Computed values

## α-WO3 [P4/ncc]
DFT (r2SCAN) results
onset of strong absorption (10 per μm): 2.294 eV
refractive index at 589 nm: 3.024
refractive index at 193 nm: 1.174
extinction coefficient at 193 nm: 1.136
measured: WO3 (P21/c): refractive index = 2.5 (single crystal, 298 K, mean of principal indices, modified Chaulnes method)

## Sr2IrPt3In4 [P-4m2], P = 3 GPa
DFT-PBEsol results
density of states within about 0.2 eV of the Fermi level: 0.500 states/eV per atom

## NaRuBiSbO6 [R3], under biaxial strain of +1.2% in the (0001) plane
DFT (r2SCAN) results
net moment: 0.10 μB/atom

## CaOsPtSi2 [I-4m2]
DFT (LDA) results
density of states within about 0.2 eV of the Fermi level: 0.306 states/eV per atom

## Y2Li2In [P4/mbm]
PET-OMat-S (machine-learned potential) results
volume: 23.7 Å³/atom

## Ti4FeRh [P4/mmm], uniaxial strain ∥ [110]: -1%
DFT (LDA) results
density of states within about 0.2 eV of the Fermi level: 0.867 states/eV per atom

## Ti4PdPtNi2Si4 [Pm], at the lattice parameters of Hf4PdPtNi2Si4
TASK results
calculated smallest direct gap: 0.884 eV

## LaFCl2 [R3m], +1% uniaxial strain along [1-100]
rev-vdW-DF2 results
remark: doubtful: the pseudopotential, basis or grid may have caused an error
mean electron mass: 2.24 m_e